DFT results

KNi2Te2 in I4/mmm | vdW-DF-cx | formation energy from the elements -0.4 eV/atom
Y2S3 in Ia-3 | MACE-MPA-0 (machine-learned potential) | formation energy from the elements -2.1 eV/atom; vs measured: Y2S3 (P21/m): formation enthalpy -1180 kJ/mol (298 K)
Sn4GeSe5 in I4 | GGA-PBEsol | formation energy from the elements -0.4 eV/atom
Cu2GaAlSe4 in Aem2 | PET-OMAD-S (machine-learned potential) | formation energy from the elements -0.5 eV/atom
SrPtSbAs in Cm | r2SCAN meta-GGA (remark: doubtful: it includes the strain energy of another functional's geometry) | formation energy from the elements -0.9 eV/atom
HfW2Si2C5 in R3m | HSE06 hybrid DFT (remark: doubtful: it includes the strain energy of another functional's geometry) | formation energy from the elements 0.3 eV/atom
Cu2ZnSiO4 in C2/m | GGA-PBEsol | formation energy from the elements -1.5 eV/atom
Ag2TlFeS4 in I-4 | GGA-PBEsol | formation energy from the elements -0.2 eV/atom